DFT results

When La$_{2}$Th$_{3}$ (R-3m, no. 166) is calculated with r2SCAN+rVV10, the bulk modulus B$_{0}$ is 39 GPa. We ran DFT-r2SCAN on Ca$_{2}$NbNdO$_{6}$ (Pc, no. 7) and found that its bulk modulus B$_{0}$ is 141 GPa. When La$_{3}$OZn (Imma, no. 74) is calculated with DFT-r2SCAN, the bulk modulus B$_{0}$ is 66 GPa. When K2ZnSnTe4 (I-42m) is calculated with DFT-r2SCAN, the bulk modulus B$_{0}$ is 20 GPa. We ran DFT-r2SCAN on Pd5Ag2Sn (I4/mmm) and found that its bulk modulus B$_{0}$ is 150 GPa. When Zn3Al2 (R-3m) is calculated with DFT-r2SCAN, the bulk modulus B$_{0}$ is 86 GPa. We ran r2SCAN+rVV10 on BiScZr (I4/mmm, no. 139) and found that its bulk modulus B$_{0}$ is 82 GPa. We ran DFT-r2SCAN on Al3BC3 (P63/mmc) and found that its bulk modulus B$_{0}$ is 159 GPa. Experimentally, Al3BC3 (phase not stated) has a bulk modulus of 123 GPa (ceramic). When PtSc$_{3}$Zn$_{2}$ (P-3m1, no. 164) is calculated with DFT-r2SCAN, the bulk modulus B$_{0}$ is 103 GPa. When Zn5SeS4 (I-4m2) is calculated with r2SCAN+rVV10, the bulk modulus B$_{0}$ is 78 GPa. We ran r2SCAN+rVV10 on SSeSn$_{2}$ (Pmc2$_{1}$, no. 26) and found that its bulk modulus B$_{0}$ is 32 GPa. We ran r2SCAN+rVV10 on BeCdS$_{2}$ (Pna2$_{1}$, no. 33) and found that its bulk modulus B$_{0}$ is 79 GPa.